First-principles data

rhombohedral Zn2CoF6 (R3) was studied in r²SCAN+U, where its dNN(Zn–F) equals 1.99 angstrom and its dNN(Co–F) equals 2.00 angstrom.
orthorhombic Hf2Al3 (Fdd2) was studied in r2SCAN, where its average Bader volume of Hf equals 17.1 Å³ and its average Bader volume of Al equals 18.5 Å³.
ScSn5 (Cmmm) was studied in r2SCAN, where its spectral extent of optical hyperbolicity equals 0.00 eV and its average interband ε₂ between 800 and 2500 nm equals 78.
monoclinic CH3NH3SnBr3 (Pm) was studied in r²SCAN + SOC, where its valence-band spin splitting equals 20 meV, its linear-in-k valence-band spin-splitting parameter equals 0.89 eV Å, its ΔSO (conduction band) equals 0.46 eV, its CB spin splitting equals 61 meV and its conduction-band spin-splitting coefficient α equals 1.4 eV Å.
orthorhombic BaLa2Te4 (Cmcm) was studied in r²SCAN+rVV10, where its dNN(La–Te) equals 3.12 angstrom and its dNN(Ba–Te) equals 3.41 angstrom.
monoclinic Na3TlRh2O6 (C2/m) was studied in r2SCAN, where its electron effective mass along a direction 3° from the reciprocal axis c* equals 0.58 m₀ and its electron effective mass perpendicular to that direction equals 0.53 m₀.
Tl3Re2NBr10 (I4/mmm) was studied in r²SCAN+rVV10, where its magnitude of the N quadrupole coupling constant equals 2.68 MHz and its highest N NQR frequency equals 2.01 MHz.
Within r²SCAN shifted to the HSE06 gap, rhombohedral Sr2CaV2O8 (R-3m) is found to have a direct absorption edge (α = 1 μm⁻¹) of 5.46 eV, a calculated absorption edge offset above Eg of 0.22 eV, a direct absorption edge (α = 10 μm⁻¹) of 5.57 eV, a direct-transition absorption coefficient α(589 nm) of 0.00 per μm and a maximum theoretical PV efficiency for a 0.5-micrometer-thick absorber (direct absorption only) of 0.0 %.
Within r²SCAN+rVV10, Cs2CeCl4F2 (C2/m) is found to have an electric field gradient (EFG) Vzz at chlorine nuclei of 3.80 ×10²¹ V/m², a (Vxx − Vyy)/Vzz at the Cl site of 0.67, a magnitude of the Cl quadrupole coupling constant of 7.51 MHz, a highest Cl NQR frequency of 4.03 MHz, an electric field gradient (EFG) Vzz at fluorine nuclei of 2.51 ×10²¹ V/m² and a (Vxx − Vyy)/Vzz at the F site of 0.46.
Within r2SCAN, tetragonal Ba2IrAu3Sn4 (P-4m2) is found to have an occupation n_5p per Ba atom of 6.0, a centroid of the occupied Ba 5p PDOS (EF = 0) of -13.70 eV, an occupation n_5d per Ir atom of 8.4, a centroid of the occupied Ir 5d PDOS (EF = 0) of -2.11 eV, an occupation n_5d per Au atom of 9.7 and a centroid of the occupied Au 5d PDOS (EF = 0) of -5.04 eV.
Within r2SCAN, triclinic SrCuMg(PO4)2 (P-1) is found to have an electron density-of-states effective mass of 16 m₀, a conduction band effective density of states Nc at room temperature of 1.5e+21 per cm³, an energy separation to the next conduction band of the same spin of 3.20 eV, an effective mass (holes) of 8.0 m₀, a density of states effective mass of holes of 12 m₀ and an effective density of states at the valence band edge at room temperature of 9.9e+20 per cm³.
Within r²SCAN+U, monoclinic LiCaNp2O8 (Cm) is found to have an occupation n_6d per Np atom of 1.6, a centroid of the occupied Np 6d PDOS (E_VBM = 0) of -3.59 eV, an occupation n_5f per Np atom of 3.5, a centroid of the occupied Np 5f PDOS (E_VBM = 0) of -1.99 eV, an occupation n_2p per O atom of 4.5 and a centroid of the occupied O 2p PDOS (E_VBM = 0) of -2.48 eV.